DFT results

formula & symmetry & case & method & remark & result \\
\hline
InGaZnO$_{4}$ (amorphous) & - & Zn atom (neighbours O at 1.92, 1.94 and 1.99 Å; nearest metal Ga at 2.90 Å; 4.47 Å from the defect) with the most spin in its sphere at an O vacancy holding one H (charge 0; as H on metal; the missing O was bonded to 3 In and 1 Ga; nearest metals Ga at 1.7 Å, In at 2.0 Å, In at 2.3 Å, In at 2.5 Å and Ga at 3.4 Å) & HSE06 on r2SCAN geometries & not checked against measurements; a learned potential made the glass; the isotropic part lacks core polarization; this form is never the stable one in HSE06 & A$_{iso}$(⁶⁷Zn) 344 MHz; ⁶⁷Zn HFC tensor principal value of least magnitude 333 MHz; intermediate-magnitude principal value of the ⁶⁷Zn hyperfine tensor 334 MHz; ⁶⁷Zn hyperfine tensor eigenvalue of greatest magnitude 364 MHz \\
polar orthorhombic (Pca2_1) ZrO$_{2}$, Y on 6.25% of cation sites, Sc on 6.25% of cation sites, compensating O vacancies on 3.12% of O sites & - & stress-free, one quasi-random Zr28Y2Sc2O62 cell, single domain, axis 1 the long one and 3 along the polarization as counted from fluorite & HSE06 & not checked against measurements; a more distorted form of the stress-free polar phase is lower & piezoelectric coefficient e$_{33}$ -0.77 C/m2; piezoelectric coefficient e$_{31}$ -0.82 C/m2; piezoelectric coefficient e$_{32}$ -1.41 C/m2; piezoelectric coefficient e$_{15}$ -0.05 C/m2; piezoelectric coefficient e$_{24}$ 0.66 C/m2 \\
thermal ABC-type ALD of RhAl (A = Rh(CH$_{2}$CHCH$_{2}$)(CO)$_{2}$, B = AlI$_{3}$, C = H$_{2}$) on Al/Rh-terminated RhAl(110) & - & doses: 10 Pa for 2 s then 100 Pa for 10 s then 100 Pa for 10 s, with 5 s purges & a mean-field microkinetic model on r2SCAN+rVV10//rev-vdW-DF2 (worse than guessing on published processes) & this model missed its lab check; the model has no sink for the precursor's carbon, so any that stays limits growth; self-limited growth & net Al GPC at 300 °C 8.7 atoms/nm²; net Rh GPC at 300 °C 8.7 atoms/nm²; net Al GPC at 400 °C 5.8 atoms/nm²; net Rh GPC at 400 °C 5.8 atoms/nm² \\
α-cristobalite SiO$_{2}$(101) slab bearing 4.9 NH$_{2}$ per square nanometer of surface & - & band of the antisymmetric N-H stretch of weakly hydrogen-bonded NH2 bonded to Si (7 modes per cell) at the reacting site before the step N-H* + HfCl4 → N-HfCl3* + HCl, 1.6 nm² cell & PBEsol & such values missed their lab check in r2SCAN+rVV10; one of several forms of this termination & intensity-weighted ⟨ν̃_harm⟩ 3501 cm⁻¹ \\
gas-phase reaction BiH2(NHtBu) → BiH2 + NHtBu & - & - & ωB97M(2)//PBE0-D3(BJ) & not checked against measurements & DH_298 (bond dissociation enthalpy) 197.1 kJ/mol \\
gas-phase dissociative ionization e⁻ + AlMe2(hfac) → AlMe2⁺ + hfac + 2 e⁻ & - & hfac: hexafluoroacetylacetonato & B2GP-PLYP-D3(BJ)//ωB97X-D3(BJ) & not checked against measurements & thermodynamic energy threshold E$_{thr}$ at 0 K 12.26 eV \\
reaction in which aqueous acid, as H$_{3}$O⁺, hydrolyzes the Hf–N bond of a Hf(OH)$_{3}$-NH$_{2}$ cluster mimicking an oxidized hafnium nitride surface & - & 3 further explicit waters, etchant at 1 mol/L, hydrolysis & PBE0-D3(BJ)/SMD//B3LYP-D4 & this method missed its lab check; the change with temperature is unreliable; the metal has fewer neighbors than in many solids, so may react far more easily than its film; the metal may hold too few waters; ωB97M-V's barriers on metals are below measured ones & log10 of the per-bond transition state theory rate in s⁻¹ at 80 °C in 1 M etchant 5.9; log10 of the per-bond transition state theory rate in s⁻¹ at 160 °C in 1 M etchant 7.3 \\
monoclinic HfO2 & P21/c & interstitial Ta, charge +1, atom: Hf with 7 O at 2.05 to 2.32 Å and 1 Ta at 2.57 Å, 2.6 Å from the defect & PBEsol ΔSCF on r2SCAN geometries & such values missed their lab check, which had only other elements; the frozen core may make Hf's shifts 10 to 20% too large; less sure, as charge may have moved towards the hole & E$_{B}$(Hf 4f) − E$_{B}$(Hf 4f, perfect crystal) -1.14 eV \\
isolated Mo adatom on Cu(100) whose top layer contains Ag at a fraction of 1/4 & - & - & transition-state theory on r2SCAN+rVV10 & not checked against measurements; the search for paths was incomplete; the adatom is metastable, as it's lower once it enters or rearranges the surface; a saddle lies slightly off the traced path; the added element's arrangement is assumed & adatom hop rate per path along the easy diffusion direction at 25 °C 580000 s⁻¹; adatom hop rate per path along the easy diffusion direction at 100 °C 1.3e+07 s⁻¹; adatom hop rate per path along the easy diffusion direction at 250 °C 4.8e+08 s⁻¹; adatom hop rate per path along the easy diffusion direction at 400 °C 3.5e+09 s⁻¹ \\
m-phase HfO$_{2}$(001) contacted on both sides by TaN(001) & - & Ta atom (bonded to 5 N at 2.06 to 2.51 Å and 1 O at 2.13 Å; in the electrode's outer plane) in a stack & r2SCAN & one small model of the interface; the stack has a lower, rebuilt form & ground-state atoms-in-molecules (AIM) charge on Ta 2.19 e \\
a-Ga-Zn-O (cation ratio Ga:Zn = 2:1) & - & Ga atom (neighbours O at 1.82, 1.84 and 1.85 Å; nearest metal Ga at 2.75 Å; 1.92 Å from the defect) with the most spin in its sphere at an O vacancy holding one H (charge 0; as H on metal; the missing O was bonded to 3 Ga; nearest metals Ga at 1.6 Å, Ga at 1.9 Å, Ga at 2.1 Å, Ga at 3.6 Å and Ga at 3.6 Å) & HSE06 on r2SCAN geometries & not checked against measurements; a learned potential made the glass; this method's Ga and In couplings were 30 to 70% too small in two measured radicals; the isotropic part lacks core polarization; this form is never the stable one in HSE06 & ⁶⁹Ga Fermi-contact hyperfine constant 1332 MHz; principal hyperfine parameter A$_{ii}$(⁶⁹Ga), smallest by absolute value 1269 MHz; intermediate-magnitude ⁶⁹Ga A-tensor principal component 1270 MHz; ⁶⁹Ga hyperfine principal value (largest in magnitude) 1457 MHz \\
amorphous In-Ga-Zn oxide (In:Ga:Zn = 1:4:1) & - & In atom (bonded to 5 O; to 6 O without the defect; 2.88 Å from the defect) at interstitial H (charge -1; as H on metal; nearest metals In at 1.9 Å, In at 2.0 Å, Zn at 2.8 Å, In at 2.9 Å and Ga at 3.2 Å) & HSE06 on r2SCAN geometries & such values missed their lab check, which had only other elements; a learned potential made the glass; usually not the lowest form at this charge & ¹¹⁵In C_Q -203 MHz \\
the aqueous equilibrium H2S ⇌ HS⁻ + H⁺ & - & ligand, in any protonation state: sulfide & PBE0-D3(BJ)/SMD//B3LYP-D4 with 12 explicit outer waters & the method's mean absolute error on like measurements is 1.6 log units & acidity constant pK_a at 25 °C 3.5 \\
lutetium and tantalum co-doped tetragonal-phase HfO$_{2}$ (P42/nmc), at 6.25% and 6.25% of cation sites, respectively & - & stress-free, one quasi-random Hf28Lu2Ta2O64 cell & r2SCAN & not checked against measurements; the tetragonal cell is distorted, and is tetragonal only on average & orientationally averaged ε$_{∞}$ 4.73 \\
ferroelectric o-phase (Pca21) Hf$_{0.5}$Zr$_{0.5}$O$_{2}$ (111) layer between two grounded Ru (0001) contacts & - & 6 cation planes thick, ordered alloy, hcp Ru strained to fit the film, abrupt single-domain model, polarization counted from cubic fluorite, polarized from bottom to top, with one O vacancy in the outermost layer at the top interface, one per 45 Å², neutral cell & PBEsol with a finer k-mesh on r2SCAN+rVV10 geometries & not checked against measurements & uncorrected vacancy formation energy referenced to O$_{2}$ at 0 K 3.77 eV \\
gas-phase reaction W(CO)5(PH3) → W(CO)4(PH3) + CO & - & - & a collision-limit estimate on CCSD(T)//PBE0-D3(BJ) & not checked against measurements & upper limit of log10 k∞ (k∞ in s⁻¹) at 200 °C -1.5; upper limit of log10 k∞ (k∞ in s⁻¹) at 300 °C 2.1; upper limit of log10 k∞ (k∞ in s⁻¹) at 400 °C 4.6 \\
Cl-terminated Ge(110) & - & reaction SiH2(g) + Cl* → SiH2Cl* (insertion in a surface bond) at a surface Ge atom, 1.36 nm² cell & rev-vdW-DF2//r2SCAN+rVV10 & not checked against measurements; a structure isn't fully relaxed; includes the strain of a crowded layer & binding energy before reaction (negative if bound) -0.61 eV; reaction energy with the separated reactants as the zero of energy, to the product -3.32 eV \\
gaseous RhI & - & name: rhodium monoiodide & ωB97X-D3(BJ) & - & Rh–I interatomic distance 2.542 Å \\
monoclinic (P21/c) HfO2 with Sr on 3.12% of the cation sites and compensating vacancies on 1.56% of the O sites & - & clamped to the polar phase's (001) plane at -3% biaxial strain, in its own lowest orientation, one quasi-random Hf31SrO63 cell & PBEsol & not checked against measurements & min(a$_{pc}$, b$_{pc}$, c$_{pc}$) 4.872 Å; pseudocubic lattice parameter b$_{pc}$, with a$_{pc}$ ≤ b$_{pc}$ ≤ c$_{pc}$ 5.083 Å; long-axis lattice parameter of the pseudocubic cell 5.400 Å \\
polar orthorhombic (Pca21) Hf$_{0.5}$Zr$_{0.5}$O$_{2}$ with La on 3.12% of the cation sites and Ta on 3.12% of the cation sites & - & stress-free, one quasi-random Hf15Zr15LaTaO64 cell, single domain, axis 1 the long one and 3 along the polarization as counted from fluorite & PBEsol & not checked against measurements & piezoelectric coefficient e$_{33}$ -1.55 C/m2; piezoelectric coefficient e$_{31}$ -1.76 C/m2; piezoelectric coefficient e$_{32}$ -1.59 C/m2; piezoelectric coefficient e$_{15}$ -0.26 C/m2; piezoelectric coefficient e$_{24}$ 0.75 C/m2 \\
layered hexagonal ZnO doped with 66.7 cat% Mg, held flat & - & clamped to the wurtzite phase's (0001) plane at 0% biaxial strain, one quasi-random Mg32Zn16O48 cell & r2SCAN+rVV10 & - & average effective coordination number of Mg 4.0; average first-shell bond length of Mg 1.925 Å; average effective coordination number of Zn 3.5; average first-shell bond length of Zn 1.910 Å; average effective coordination number of O 3.8; average first-shell bond length of O 1.921 Å \\
α-Al$_{2}$O$_{3}$ (0001) (hydroxylated, bridging OH: 15.3 nm⁻²) & - & C atom (bonded to 2 H, N and C; one of 4 alike) of intact adsorbed Zr(NEtMe)4, coverage 0.73 per nm² & r2SCAN+rVV10 & - & shortest C–H bond length 1.09 Å; largest bonded C–H distance 1.10 Å; bond length d(C-N) 1.46 Å; C–C bond length 1.53 Å; vertical distance above the highest heavy atom of the adsorbate-free surface 3.0 Å \\
tetragonal (P42/nmc) Hf0.5Zr0.5O2 with Ce on 6.25% of the cation sites & - & clamped to the polar phase's (001) plane at -1% biaxial strain, in its own lowest orientation, one quasi-random Hf15Zr15Ce2O64 cell & r2SCAN & the same calculation in r2SCAN+rVV10 missed its lab check & energy above the polar Pca2_1 film 44.9 meV per formula unit \\
Ru(0001)-(2×2) with 0.25 ML of O in hcp sites & - & surface Ru atom (bonded to O and 9 Ru, and to 2 Si of the adsorbate; 1.2 Å below the adsorbate-free surface's top heavy atom) beside reacted Si2H6 (split into 2 × SiH2 (on O and Ru) and 2 × H (on Ru)), coverage 0.99 per nm² & PBEsol ΔSCF on r2SCAN+rVV10 geometries & its lab check passed, but had no case like this; other products may be lower & Fermi-referenced Ru 3d5/2 XPS binding energy calibrated to a single measured peak 279.93 eV; Ru 3d5/2 BE shift from the substrate signal -0.06 eV \\